Simulation summary

Formula & Method & Result \\
\hline
P in Si(001) at +2% strain under As at Δμ = −0.33 eV & VASP (PBE) & surface energy (E$_{surf}$) 0.721 J/m^2; critical Δμ for surface clearing -0.836 eV; mean value of the surface stress 1.74 N/m; distance in chemical potential to a phase boundary 0.50 eV \\
Si impurity in strained Ge(001) under Sb (ε = −1.3%, Δμ_Sb = −0.04 eV) & DFT (r2SCAN) & surface energy (E$_{surf}$) 0.272 J/m^2; critical Δμ for surface clearing -0.811 eV; distance in chemical potential to a phase boundary 0.77 eV; energy change on segregation 0.0432 eV \\